At the r2SCAN meta-GGA level, Ga5Sr2Ge (Cmcm) shows an E_form of -0.49 eV per atom.

At the r2SCAN+rVV10 level, CsLiTeI6 (P312) shows an E_form of -0.74 eV per atom.

According to r2SCAN meta-GGA, Sn2O4C (P2_12_12_1) has an E_form of -1.38 eV per atom.

According to r2SCAN+rVV10, PdSr2Sb (P2_1/m) has an E_form of -0.89 eV per atom.

According to r2SCAN meta-GGA, ordered Mg0.25Zn0.75Ni (P4/mmm) has an E_form of -0.22 eV per atom.

At the r2SCAN+rVV10 level, Bi4Au2YLa (P4mm) shows an E_form of -0.65 eV per atom.

At the r2SCAN meta-GGA level, Ac2YK3O6 (C2/m) shows an E_form of -2.84 eV per atom.

At the r2SCAN meta-GGA level, Zr5CoZn4 (P4/mmm) shows an E_form of -0.31 eV per atom.

At the r2SCAN meta-GGA level, Ga2Cu6Ca (P4/mmm) shows an E_form of -0.16 eV per atom.

According to r2SCAN+rVV10, C2H6N6 (P2_1/c) has an E_form of 0.05 eV per atom.

According to r2SCAN+rVV10, Mg5ZnCl12 (C2/m) has an E_form of -2.09 eV per atom.

According to r2SCAN meta-GGA, K3NO4 (Pnma) has an E_form of -1.16 eV per atom.

At the r2SCAN+U level, FeLi3P8O24 (C2) shows an E_form of -2.25 eV per atom.

According to r2SCAN+rVV10, C20H19ClN2O (P1) has an E_form of -0.12 eV per atom.

At the r2SCAN meta-GGA level, AuYSrSi3 (Fmmm) shows an E_form of -0.73 eV per atom.

According to r2SCAN+rVV10, C3H4ON2S (P-1) has an E_form of -0.30 eV per atom.

At the r2SCAN meta-GGA level, PdMgSi (P2_1/c) shows an E_form of -0.55 eV per atom.

According to r2SCAN+U+rVV10, MnNiCl4 (P2/m) has an E_form of -1.32 eV per atom.

At the r2SCAN+rVV10 level, C10H6N2O4 (P-1) shows an E_form of -0.06 eV per atom.

At the r2SCAN+U level, NiCuO2 (C2/m) shows an E_form of -1.01 eV per atom.

At the r2SCAN meta-GGA level, MnMg2CaSe4 (I4/mmm) shows an E_form of -1.50 eV per atom.

At the r2SCAN meta-GGA level, Al6NbTi (P4/mmm) shows an E_form of -0.45 eV per atom.

At the r2SCAN meta-GGA level, Pt2NiCr (I4/mmm) shows an E_form of -0.30 eV per atom.

According to r2SCAN+rVV10, BiCaCsCl6 (P312) has an E_form of -2.02 eV per atom.